Within r2SCAN meta-GGA, aluminum substituting for indium together with added fluorine near the amorphous HfO2/amorphous In2O3 interface (0.3 Å into the a-In2O3 from interface 1) (remark: one site in one model; the passivant doesn't stay bonded at the defect; not checked against measurements) is found to have a ΔE_pass relative to F2 molecules, EF at mid-gap of a-In2O3 (negative = exothermic) of -1.76 eV and a passivation reaction energy with HF as source and 1/2 H2 as by-product, EF at mid-gap of amorphous In2O3 (negative if exothermic) of 1.06 eV.

Within HISS, an O vacancy with added F near the interface of Al2O3 on GaN(0001) (1.1 Å into the amorphous Al2O3 from interface 1, the Ga face, (0001), of GaN against Al2O3) (remark: one site in one model; includes a wider rearrangement of the stack; a lower structure may be missing; not checked against measurements) is found to have a reaction energy ΔE of passivation by atom exchange with F2 molecules, for a Fermi level in the middle of the GaN band gap (ΔE < 0 if exothermic) of -4.99 eV and a passivation reaction energy (negative if exothermic) from HF, releasing 1/2 H2, Fermi level at mid-gap of GaN of -1.95 eV.

an F-containing O vacancy near the interface of Al2O3 on an As-terminated In0.5Ga0.5As(001) surface (a-Al2O3, 1.8 Å from interface 1 = upper As-terminated In0.5Ga0.5As(001) surface in contact with Al2O3) was studied in HSE06 hybrid DFT (remark: one site in one model; not checked against measurements), where its reaction energy ΔE of passivation by atom exchange with F2 molecules, for a Fermi level in the middle of the In0.5Ga0.5As band gap (ΔE < 0 if exothermic) equals -5.20 eV and its passivation reaction energy (negative if exothermic) from HF, releasing 1/2 H2, Fermi level at mid-gap of In0.5Ga0.5As equals -2.30 eV.

Within r2SCAN meta-GGA, F-decorated O vacancy near the interface of amorphous HfO2 on amorphous Al2O3 (5.5 Å into the a-HfO2 from interface 1) (remark: one site in one model; a lower structure may be missing; includes a wider rearrangement of the stack; not checked against measurements) is found to have a ΔE_pass relative to F2 molecules, EF at mid-gap of a-HfO2 (negative = exothermic) of -4.88 eV and a passivation reaction energy with HF as source and 1/2 H2 as by-product, EF at mid-gap of amorphous HfO2 (negative if exothermic) of -2.06 eV.

Within r2SCAN meta-GGA, an O dangling bond (backed by one Si) with added F near the interface of SiO2 on Si(001) (4.0 Å into the a-SiO2 from interface 1) (remark: one site in one model; the site was built around H, so may be tight; a lower structure may be missing; the passivant doesn't stay bonded at the defect; the defect moves or rebonds away from this site; not checked against measurements) is found to have a passivation energy E_pass vs. molecular F2 (EF = Ev + Eg/2 of Si, exothermic if negative) of -1.37 eV and an energy change on passivation by HF, giving off 1/2 H2, with the Fermi level at the centre of the silicon band gap (negative if energy is released) of 1.45 eV.

carbon substituting for oxygen together with added fluorine near the amorphous HfO2/amorphous InGaZnO4 interface (0.9 Å into the a-InGaZnO4 from interface 1) was studied in HISS (remark: one site in one model; includes a wider rearrangement of the stack; its depth differs with its charge; an unsure charge correction; not checked against measurements), where its ΔE_pass relative to F2 molecules, EF at mid-gap of a-InGaZnO4 (negative = exothermic) equals -4.27 eV and its passivation reaction energy with HF as source and 1/2 H2 as by-product, EF at mid-gap of amorphous InGaZnO4 (negative if exothermic) equals -1.23 eV.

Within r2SCAN meta-GGA, an N dangling-bond site backed by two Si with F added, close to the Si3N4/polar-Al0.25Ga0.75N interfaces (1.8 Å from the N-face Al0.25Ga0.75N (000-1) interface (interface 2) into the amorphous Si3N4) (remark: one site in one model; the site was built around H, so may be tight; a lower structure may be missing; the passivant doesn't stay bonded at the defect; the defect moves or rebonds away from this site; not checked against measurements) is found to have a reaction energy ΔE of passivation by atom exchange with F2 molecules, for a Fermi level in the middle of the Al0.25Ga0.75N band gap (ΔE < 0 if exothermic) of -1.87 eV and a passivation reaction energy (negative if exothermic) from HF, releasing 1/2 H2, Fermi level at mid-gap of Al0.25Ga0.75N of 0.95 eV.

Within r2SCAN meta-GGA, the oxygen vacancy with an added fluorine atom near the interface of orthorhombic Hf0.5Zr0.5O2(100) deposited on amorphous Al2O3 (0.0 Å into the a-Al2O3 from interface 1) (remark: one site in one model; a lower structure may be missing; not checked against measurements) is found to have a passivation reaction energy with F2 molecules as atom reservoir (exothermic if negative), Fermi level at midgap of orthorhombic Hf0.5Zr0.5O2 of -4.84 eV and a passivation reaction energy (negative if exothermic) from HF, releasing 1/2 H2 (Fermi level at mid-gap of orthorhombic Hf0.5Zr0.5O2) of -2.02 eV.

Within HSE06 hybrid DFT, F-decorated O vacancy near the interface of amorphous ZrO2 on amorphous Al2O3 (0.6 Å into the a-ZrO2 from interface 1) (remark: one site in one model; a lower structure may be missing; not checked against measurements) is found to have a ΔE_pass relative to F2 molecules, EF at mid-gap of a-ZrO2 (negative = exothermic) of -3.94 eV and a passivation reaction energy with HF as source and 1/2 H2 as by-product, EF at mid-gap of amorphous ZrO2 (negative if exothermic) of -1.04 eV.